Computed values

With MACE-MPA-0 (machine-learned potential), we obtain for EuTiO2S (P4/mmm, no. 123) an incompressibility of 136 GPa.